Simulation summary

When ZrO2 in the antipolar Pbca structure with a cation-site Ce doping level of 6.25% (+1% biaxial strain relative to the polar phase's (001) plane, lowest-energy orientation for this phase, one Zr30Ce2O64 SQS cell) is calculated with r2SCAN+rVV10 (remark: not checked against measurements), the shortest edge of the pseudocubic cell is 5.021 Å, the middle edge of the pseudocubic cell is 5.139 Å and the longest edge of the pseudocubic cell is 5.341 Å.
We ran HSE on tetragonal (P42/nmc) ZrO2 doped with 25 at.% Ge (cation basis) (zero pressure, one Zr24Ge8O64 SQS) (remark: not checked against measurements; the tetragonal cell is distorted, and is tetragonal only on average) and found that its shortest edge of the pseudocubic cell is 5.010 Å, its middle edge of the pseudocubic cell is 5.030 Å and its longest edge of the pseudocubic cell is 5.293 Å.
We ran LDA on monoclinic (P21/c) ZrO2 with Cr on 18.8% of the cation sites and compensating vacancies on 4.69% of the O sites (stress-free, one quasi-random Zr26Cr6O61 cell) (remark: not checked against measurements) and found that its shortest edge of the pseudocubic cell is 5.057 Å, its middle edge of the pseudocubic cell is 5.077 Å and its longest edge of the pseudocubic cell is 5.216 Å.
We ran r²SCAN on tetragonal (P42/nmc) ZrO2 with Mg on 9.38% of the cation sites and compensating vacancies on 4.69% of the O sites (stress-free, one quasi-random Zr29Mg3O61 cell) (remark: not checked against measurements) and found that its shortest edge of the pseudocubic cell is 5.082 Å, its middle edge of the pseudocubic cell is 5.086 Å and its longest edge of the pseudocubic cell is 5.153 Å.